r²SCAN+rVV10 predicts that a-C-H-Si (29 at.% H and 29 at.% Si, balance C, 2.034 g/cm3) (remark: a learned potential made the glass; this method failed its lab check; its conductivities tend to be low) has a harmonic Allen-Feldman heat conductivity at 300 K of 0.776 W/m-K and an α(300 K) of 0.439 mm²/s.